{"compound": "monoclinic Ti2TaO2N", "space_group": "C2/m", "system": "(010) face", "method": "r2SCAN", "specific surface energy [J m⁻²]": 1.23}